{"compound": "Mg4ZnO5", "space_group": "Immm", "system": "(001) surface, 22.6 Å film", "method": "HSE06@PBE", "conduction band minimum below the vacuum level [eV]": 2.5}